{"compound": "NiAl2", "space_group": "P-3m1", "method": "PBEsol", "density of states N(E) averaged over approximately E_F ± 0.2 eV [states/eV per atom]": 0.416, "Hill-averaged shear modulus G_H [GPa]": 53.38, "VRH Young's modulus [GPa]": 139.7, "C11 [GPa]": 173.0, "C12 [GPa]": 106.1, "C13 [GPa]": 60.88}
{"compound": "ordered Hf0.5Zr0.5N", "space_group": "P4/mmm, #123", "method": "PBE", "density of states N(E) averaged over approximately E_F ± 0.2 eV [states/eV per atom]": 0.320, "average Fermi velocity [10⁵ m/s]": 9.809}
{"compound": "Ti2AlN MAX phase", "system": "ε_biax = +1.2% in the (0001) plane", "method": "revPBE", "density of states N(E) averaged over approximately E_F ± 0.2 eV [states/eV per atom]": 0.472}
{"compound": "diplatinum silicide (Pt2Si)", "space_group": "I4/mmm, #139", "system": "ε_biax = +1.5% in the (001) plane", "method": "r2SCAN", "density of states N(E) averaged over approximately E_F ± 0.2 eV [states/eV per atom]": 0.316, "average Fermi velocity [10⁵ m/s]": 8.541, "Drude plasma energy ħω_p averaged over directions [eV]": 7.034, "ħω_p,ab [eV]": 6.090, "intraband plasma frequency ω_p (E ∥ c) [eV]": 8.616, "directionally averaged resistivity–mean free path product [10⁻¹⁶ Ω m²]": 10.99}
{"compound": "ordered Zr0.5Ti1.5N", "space_group": "Amm2, #38", "method": "r2SCAN", "density of states N(E) averaged over approximately E_F ± 0.2 eV [states/eV per atom]": 0.455, "Hill-averaged shear modulus G_H [GPa]": 117.4, "VRH Young's modulus [GPa]": 295.7, "Drude plasma energy ħω_p averaged over directions [eV]": 3.639, "directionally averaged resistivity–mean free path product [10⁻¹⁶ Ω m²]": 14.32, "Poisson's ratio from the Hill-averaged bulk and shear moduli": 0.259}
{"compound": "hexagonal PtPb", "method": "LDA", "density of states N(E) averaged over approximately E_F ± 0.2 eV [states/eV per atom]": 0.495, "average Fermi velocity [10⁵ m/s]": 7.801}
{"compound": "MgCuP", "space_group": "P63/mmc", "method": "r2SCAN", "density of states N(E) averaged over approximately E_F ± 0.2 eV [states/eV per atom]": 0.077}
{"compound": "AgZn", "space_group": "Fd-3m, #227", "method": "LDA", "density of states N(E) averaged over approximately E_F ± 0.2 eV [states/eV per atom]": 0.239, "average Fermi velocity [10⁵ m/s]": 14.32}
{"compound": "ordered W0.5Mo0.5", "space_group": "P2_1/m, #11", "method": "RPBE", "density of states N(E) averaged over approximately E_F ± 0.2 eV [states/eV per atom]": 0.515, "average Fermi velocity [10⁵ m/s]": 7.344}
{"compound": "α-elemental tin", "system": "[111] axis strained uniaxially by +2%", "method": "PW91+SOC", "density of states N(E) averaged over approximately E_F ± 0.2 eV [states/eV per atom]": 0.076}
{"compound": "AlB2-type scandium diboride", "space_group": "P6/mmm, #191", "system": "ε_biax = +1.6% in the (10-10) plane", "method": "PBE", "density of states N(E) averaged over approximately E_F ± 0.2 eV [states/eV per atom]": 0.321, "average Fermi velocity [10⁵ m/s]": 5.867, "total energy per atom referenced to zero strain [meV atom⁻¹]": 7.649, "mean in-plane normal stress in the tension-positive convention [GPa]": 7.272}
{"compound": "cubic niobium(IV) carbide", "system": "external pressure of 2 GPa", "measured": "NbC (Fm-3m) at ambient pressure: Young's modulus 580 GPa; NbC (cubic, Fm-3m) at ambient pressure: shear modulus 200 GPa (293 K); NbC (rock salt, Fm-3m) at ambient pressure: C11 620 GPa (single crystal), C12 200 GPa (single crystal)", "method": "PBEsol", "density of states N(E) averaged over approximately E_F ± 0.2 eV [states/eV per atom]": 0.358, "average Fermi velocity [10⁵ m/s]": 8.245, "Hill-averaged shear modulus G_H [GPa]": 226.0, "VRH Young's modulus [GPa]": 552.0, "C11 [GPa]": 741.1, "C12 [GPa]": 124.8}
{"compound": "γ-titanium monoaluminide", "system": "ε_biax = -1.5% in the (001) plane", "method": "r2SCAN", "density of states N(E) averaged over approximately E_F ± 0.2 eV [states/eV per atom]": 0.775, "average Fermi velocity [10⁵ m/s]": 4.210, "Drude plasma energy ħω_p averaged over directions [eV]": 5.129, "ħω_p,ab [eV]": 5.361, "intraband plasma frequency ω_p (E ∥ c) [eV]": 4.630, "directionally averaged resistivity–mean free path product [10⁻¹⁶ Ω m²]": 8.874}
{"compound": "rocksalt scandium mononitride", "method": "PBE", "density of states N(E) averaged over approximately E_F ± 0.2 eV [states/eV per atom]": 0.023}
{"compound": "tetragonal caesium superoxide", "system": "ε_biax = +2% in the (110) plane", "method": "PBEsol", "density of states N(E) averaged over approximately E_F ± 0.2 eV [states/eV per atom]": 2.154, "average Fermi velocity [10⁵ m/s]": 0.929, "Drude plasma energy ħω_p averaged over directions [eV]": 1.809, "directionally averaged resistivity–mean free path product [10⁻¹⁶ Ω m²]": 14.27, "total energy per atom referenced to zero strain [meV atom⁻¹]": 3.438, "mean in-plane normal stress in the tension-positive convention [GPa]": 0.996}
{"compound": "AuAg2In", "space_group": "P-3m1, #164", "method": "PBEsol+SOC", "density of states N(E) averaged over approximately E_F ± 0.2 eV [states/eV per atom]": 0.296, "average Fermi velocity [10⁵ m/s]": 10.06}